Simulation summary

- GaN (P63mc) with Sn on 2.78% of the N sites (1.2×10²¹ cm⁻³), periodic array of neutral dopants, at the undoped r2SCAN lattice, no spin-orbit coupling: r²SCAN (remark: not checked against measurements) band velocity relative to the undoped band's, corrected for the dopant array's band folding, valence band, at the level one hole per dopant would reach 0.95, surviving spectral weight of the unfolded band (VB, at the energy for 1 hole/dopant) 71 %, Sn orbital weight in the valence band at E_F for one hole per dopant 0.3 %, pre-doping valence-band weight on the substituted host atom at the energy reached by one hole per dopant 2.1 %
- reaction 5 MoBr4(g) + 29/3 SiH3CH3(g) → Mo5Si3(s) + 20/3 SiBr3CH3(g) + 13 H2(g) + 3 CH4(g): optB88-vdW//rev-vdW-DF2 (remark: this method missed its lab check, putting depositions too far uphill) reaction energy without zero-point or thermal corrections -14.97 eV, reaction free energy ΔG(T = 200 °C, p_i = 1 bar for each gas) -17.85 eV, reaction free energy ΔG(T = 300 °C, p_i = 1 bar for each gas) -18.40 eV, reaction free energy ΔG(T = 400 °C, p_i = 1 bar for each gas) -18.97 eV
- aqueous-phase scission of the silicon–oxygen bond in Si(OH)3-OSi(OH)2F (a molecular model for SiO2) by the F⁻ ion, 3 extra explicit H2O, [etchant] = 1 M, associative pathway: ωB97M-V/C-PCM//B3LYP-D4 (remark: this method missed its lab check) Gibbs free energy of the reactant complex relative to the separated reactants at 25 °C -15.3 kJ mol⁻¹, Gibbs free energy of the first transition state (Si-F bond formation) relative to the separated reactants at 25 °C 19.1 kJ mol⁻¹, free energy ΔG of the reaction intermediate referenced to infinitely separated reactants (adduct, 25 °C) -4.1 kJ mol⁻¹, Gibbs free energy of TS2 (Si–O bond cleavage) relative to the separated reactants at 25 °C 31.1 kJ mol⁻¹, free energy of the product complex with respect to the isolated reactants at 25 °C 12.3 kJ mol⁻¹
- the reaction Ir(EtCp)(chd)* → Ir(EtCp)* + chd* on Ir(111) precovered with 7.4 O per nm², 1.61 nm² cell, chd: 1,3-cyclohexadiene: harmonic transition-state theory on optB88-vdW//rev-vdW-DF2 (remark: the same calculation in rev-vdW-DF2 missed its lab check on clean surfaces' barriers; any barrier to entering the layer is left out; DFT didn't follow the whole path; may be too fast, as any rise to the separated fragments isn't counted) log10 of the reactive sticking coefficient at 300 °C, neglecting site blocking by the layer -3.3
- etch reaction of SiH2F-SiH3 with NH4⁺/F⁻ (silicon cluster model, Si-Si bond breaking, aqueous), explicit solvation by 3 extra waters, 1 molar etchant in preassociated form, associative channel: ωB97M-V/SMD//B3LYP-D4 (remark: this method missed its lab check) Gibbs free energy of the reactant complex relative to the separated reactants at 25 °C 23.4 kJ mol⁻¹, relative Gibbs energy of intermediate 1 (adduct, 25 °C, separated reactants = 0) -2.2 kJ mol⁻¹, Gibbs energy of the second transition state relative to the separated reactants (Si-O forms and Si-Si breaks, 25 °C) 61.9 kJ/mol, G(INT2) − G(separated reactants) at 25 °C (bond broken, new group on the center) 47.4 kJ mol⁻¹, free energy at 25 °C of the third activated complex (2 hydrogen transfers) with the separated reactants taken as zero 56.8 kJ mol⁻¹, free energy of the product complex with respect to the isolated reactants at 25 °C -109.2 kJ mol⁻¹
- beta-Ga2O3 in C2/m, Tc on Ga's site, charge +1, spin 3/2, on the Ga site with 6 O at a mean 2.00 Å, about Cs symmetry, nucleus: Ga with 6 O at 1.92 to 2.13 Å, 3.1 Å from the atom with the most spin, mean of 2 alike: r²SCAN on HSE06 geometries ⁶⁹Ga nuclear quadrupole coupling eQV_zz/h 11.1 MHz, Voronoi spin population of the atom 0.009 electrons
- Ge(111):H (1 H per top Ge), etch step (*Ge)GeH2Cl + HCl(g) → *GeH + GeH2Cl2(g) (HCl breaking the last Ge-Ge back bond), in-plane cell area of 1.25 nm²: transition-state theory on HSE06-D3(BJ)//r²SCAN+rVV10 (remark: r2SCAN+rVV10 missed its lab check on barriers) log10 of the elementary-step rate per free surface site in s⁻¹ from the gas at p = 1 Torr and T = 25 °C -22.9, log10 of the elementary-step rate per free surface site in s⁻¹ from the gas at p = 1 Torr and T = 250 °C -11.7, log10 of the elementary-step rate per free surface site in s⁻¹ from the gas at p = 1 Torr and T = 600 °C -5.6, log10(k/s⁻¹) for barrier crossing from the adsorbed state at 25 °C -17.6, log10(k/s⁻¹) for barrier crossing from the adsorbed state at 250 °C -4.7, log10(k/s⁻¹) for barrier crossing from the adsorbed state at 600 °C 2.1
- zircon (ZrSiO4), v(O)-v(O) complex, charge +1, spin 1/2, about C2v symmetry, nucleus: Zr with 6 O at 2.11 to 2.23 Å, 2.95 Å from the atom with the most spin: DD-PBE0 on HSE06 geometries (remark: hardly checked against measurements for such a metal; much of the isotropic part may be the PAW potential's error; the isotropic part is numerically unsure by about 3 MHz; the orbital term is left out, and may be large; the isotropic part lacks core polarization) ⁹¹Zr isotropic hyperfine coupling constant 36.3 MHz